Calculated properties

Formula, Symmetry, Theory, Formation energy [eV/atom]
NaLiSc2Te4, P4/mmm, DFT (PBE), -1.04